We ran DFT-HSE06 on the (10-10) surface of WCo5 [P-62m] (11.3 Å film) and found that its theoretical energy gap is 0.00 eV.

We ran DFT-HSE06 on the tetragonal Sn2Pb2SSe3 (110) surface [P4mm, no. 99] (9.0 Å film) and found that its theoretical energy gap is 0.95 eV.

When Ag5Al4 [I4/mmm] is calculated with DFT (LDA), the theoretical energy gap is 0.00 eV.

We ran rMS-RPBEl on monoclinic niobium tungsten nickel germanide NbW3Ni4Ge4 [Pm, no. 6] and found that its theoretical energy gap is 0.00 eV.